compound	symmetry	functional	avg. Bader charge (Zr) [e]	avg. Bader charge (Pd) [e]	avg. Bader charge (Ge) [e]
GePdZr	P2_1/m	DFT-r2SCAN	1.61	-0.80	-0.81